GaTiTaO6 (P42nm), at a pressure of 7.5 GPa by DFT-PBE => m_h* (harmonic average over directions) 1.807 m0
CdZnF4, sheet by PBE+U => electron affinity 4.68 eV